Computed values

Within SCAN+rVV10, Cs4OBrI (No. 107) is found to have a formation energy per atom of -1.69 eV per atom.
TaNbMo4 (No. 164) was studied in hybrid DFT (HSE06) (remark: doubtful: it includes the strain energy of another functional's geometry), where its formation energy per atom equals -0.10 eV per atom.
Within DFT (PBEsol), ZnLa2 (C2/c) is found to have a formation energy per atom of -0.12 eV per atom.
TiPtS2Se2 (No. 12) was studied in DFT-LDA, where its formation energy per atom equals -0.87 eV per atom.
Within OFR2, Ga3AsSb2 (No. 115) is found to have a formation energy per atom of -0.23 eV per atom.
Ba2MgSeO6 (No. 225) was studied in DFT (r2SCAN), where its formation energy per atom equals -2.29 eV per atom.
Within hybrid DFT (HSE06), NaCuInGaTe4 (I-4) is found to have a formation energy per atom of -0.54 eV per atom.
AuBiIn (No. 216) was studied in DFT-LDA, where its formation energy per atom equals -0.10 eV per atom.
Within DFT-LDA, Sr2Sc2InGa (No. 74) is found to have a formation energy per atom of -0.38 eV per atom.
Within PET-OMat-S+D3(BJ) (machine-learned potential), Rb2SeCl4IBr (No. 107) is found to have a formation energy per atom of -1.33 eV per atom.
Within PET-OMat-S (machine-learned potential), Na2Mg2AsBi (No. 99) is found to have a formation energy per atom of -0.48 eV per atom.
Within DFT-LDA, Ca2Al4SeS7 (Pm) (remark: doubtful: it includes the strain energy of another functional's geometry) is found to have a formation energy per atom of -1.48 eV per atom.